Calculated properties

gaseous GaCpMe2, name: (cyclopentadienyl)dimethylgallium; binary-encounter-Bethe (BEB) theory on Hartree-Fock orbitals with an ωB97M-V threshold (remark: this method missed its lab check); peak electron-impact TICS 20.0 Å²
gaseous IrCp(CO)(PF3), name: carbonyl(cyclopentadienyl)(trifluorophosphine)iridium; binary-encounter-Bethe (BEB) theory on G0W0 levels//ωB97X-D3(BJ) (remark: not checked against measurements); peak electron-impact TICS 27.1 Å²; electron ionization (EI) cross-section peak energy 82 eV